Calculated properties

When SrZn2BeO4 (I-42m, no. 121) (temperature: 300, grain: 20, mass of: Sr, mass: 24.3) is calculated with Boltzmann equation in r²SCAN, with Sr's mass set to 24.3, the mean lattice thermal conductivity at 300 K by the Boltzmann equation in r2SCAN, with one element's mass changed is 7.91 W/(m K), the lattice thermal conductivity in its best direction at 300 K by the Boltzmann equation in r2SCAN, with one element's mass changed is 8.93 W/(m K), the lattice thermal conductivity in its worst direction at 300 K by the Boltzmann equation in r2SCAN, with one element's mass changed is 5.88 W/(m K), the ratio of the best direction's lattice thermal conductivity to the worst's at 300 K by the Boltzmann equation in r2SCAN, with one element's mass changed is 1.52, the mean lattice thermal conductivity with one isotope of each element at 300 K by the Boltzmann equation in r2SCAN, with one element's mass changed is 8.06 W/(m K) and the mean width of the phonons, as a share of their frequency, at 300 K by the Boltzmann equation in r2SCAN, with one element's mass changed is 2.06 %.

We ran DFT-r2SCAN on Nb3N2 (Immm, no. 71) (temperature: 300) (remark: without scattering by electrons; metallic, and in good metals electrons carry most of the heat; the lattice part leaves out scattering by electrons, so may be too high) and found that its lattice thermal conductivity in its best direction at 300 K by the Boltzmann equation in r2SCAN is 32.92 W/(m K), its mean lattice thermal conductivity with one isotope of each element at 300 K by the Boltzmann equation in r2SCAN is 26.65 W/(m K), its lattice thermal conductivity along a at 300 K by the Boltzmann equation in r2SCAN is 27.09 W/(m K), its lattice thermal conductivity along b at 300 K by the Boltzmann equation in r2SCAN is 19.60 W/(m K) and its lattice thermal conductivity along c at 300 K by the Boltzmann equation in r2SCAN is 32.92 W/(m K).